Calculated properties

When TiNaNBr [R3m, rhombohedral] ((0001) biaxial strain, ε∥ = +3%, ε⊥ = 0) is calculated with DFT (PBEsol) (remark: doubtful), the density of states N(E) averaged over approximately EF ± 0.2 eV is 0.340 states/eV per atom and the spin polarization near EF is 85.56 %.